Crystal	Space group	Case	Method	Remark	Result
tetragonal V3WRu2	P4/mmm, tetragonal	-	DFT (PBEsol)	-	theoretical E_g 0.00 eV
V2PtS2Se4	P3m1	-	GAM	-	magnetic moment per atom 0.25 μB/atom
tetragonal NaMgBN2	I-4m2, tetragonal	uniaxial [001] strain of -2.25%	DFT-LDA	-	theoretical E_g 1.70 eV
tetragonal Sr2SeH2	I4/mmm, tetragonal	shear strain of +4.5% between the [110] and [001] directions	r2SCAN meta-GGA	-	lowest q = 0 optical phonon frequency ν_opt (minus sign if imaginary) 86.97 cm-1; orientationally averaged electronic relative permittivity ε_r,∞ 4.556; long-wavelength refractive index n_∞ averaged over polarisation directions 2.134
tetragonal K3Mg2F7	I4/mmm, tetragonal	-	MS0	-	electron effective mass m* 0.61 m_0
monoclinic GaAl3As3Sb	Cm, monoclinic	-1% (100) biaxial strain	r2SCAN meta-GGA	-	strain energy per atom 2.465 meV atom⁻¹; ⟨σ_∥⟩ (tension positive) -1.648 GPa
PbCaF4	I41/amd	-	r2SCAN meta-GGA	-	theoretical E_g 5.17 eV
InGa2Al3P6	P3m1	-	DFT (PBEsol)	doubtful	ε_s 11.7
rhombohedral SrPdH2	R-3m, rhombohedral	with the lattice vectors of BaPdH2	BEEF-vdW	-	lowest q = 0 optical phonon frequency ν_opt (minus sign if imaginary) 63.73 cm-1
trigonal Nb2TiSiC4	P3m1, trigonal	[11-20] axis strained by +2.4%, remaining dimensions unchanged	HSE06 hybrid DFT	-	density of electronic states g(E) within roughly 0.2 eV on either side of the Fermi level 0.318 states/eV per atom; strain energy per atom 6.931 meV atom⁻¹; σ (uniaxial, tension positive) 7.022 GPa
Pb4Se2STe	Cm	+2% uniaxial strain along [001], other dimensions held	HISS+SOC	-	strain energy per atom 1.825 meV atom⁻¹; σ (uniaxial, tension positive) 0.568 GPa
tetragonal AgNbO3	P4mm, tetragonal	-	HSE06 hybrid DFT	-	enthalpy of formation -1.99 eV atom⁻¹
Ca3S2Se	P-3m1	-	MS-B86bl	-	mean atomic volume 25.1 A^3/atom
Ta2Al3In	Fmmm	-	DFT (PBEsol)	-	mean atomic volume 21.8 A^3/atom
monoclinic Au2HgSiS2Se2	C2, monoclinic	-	PET-OMAD-S+D3(BJ) (machine-learned potential)	-	mean atomic volume 21.2 A^3/atom
monoclinic In3AlSb2As2	C2, monoclinic	-	r2SCAN meta-GGA	-	lowest q = 0 optical phonon frequency ν_opt (minus sign if imaginary) 51.92 cm-1
orthorhombic MgNiZn	Imma, orthorhombic	-	PET-OMat-S (machine-learned potential)	-	lowest q = 0 optical phonon frequency ν_opt (minus sign if imaginary) 90.71 cm-1
orthorhombic LaGaOTe2	Pca2_1, orthorhombic	-	DFT (PBEsol)	-	a 6.037 Å; unit-cell edge length b 13.33 Å; lattice constant c 6.067 Å; D_calc 6.528 g/cm³; average nearest-neighbor distance 2.512 Å
tetragonal BaHAt	P4/nmm, tetragonal	-	r2SCAN meta-GGA	-	mean atomic volume 31.0 A^3/atom
tetragonal Rb2WOCl5	I4mm, tetragonal	uniaxial [001] strain of +1.5%	BLYP	-	density of electronic states g(E) within roughly 0.2 eV on either side of the Fermi level 0.439 states/eV per atom
FeIr3	R-3m	-	MACE-MPA-0 (machine-learned potential)	-	mean atomic volume 14.0 A^3/atom
orthorhombic RbNa2H3	Immm, orthorhombic	-	DFT-LDA	doubtful: it includes the strain energy of another functional's geometry	enthalpy of formation -0.27 eV atom⁻¹
chalcopyrite ZnSnN2	I-42d, tetragonal	-	LAK	-	mean atomic volume 14.0 A^3/atom
tetragonal CdZnSn2As4	I-4, tetragonal	1.5 GPa	r2SCAN meta-GGA	-	a 5.945 Å; lattice constant c 11.84 Å; D_calc 5.675 g/cm³; average nearest-neighbor distance 2.515 Å; shortest bond length from Sn to its first coordination sphere 2.601 Å; distance from Sn to its farthest first-shell neighbor 2.615 Å